orthorhombic molybdenum tungsten nitride MoW₂N₆ (space group #21) / optB88-vdW / conduction-band effective mass 0.25 m0
tetragonal Ga4 In1 P1 Sb4 (space group #82) / HSE06 / ΔHf -0.3 eV atom⁻¹
rhombohedral intermetallic SrNiAuAg (space group #160) / r²SCAN / calculated density 8.286 g/cm3 / mean nearest-neighbour distance 2.686 Å / unit-cell edge length a 4.496 Å / cell length c 15.49 Å / average Ag-site bond length (6 nearest neighbors) 2.651 Å
GeBi2Se4 (space group R-3m), at 1 GPa / rVV10 / average volume per atom 28 Å³ per atom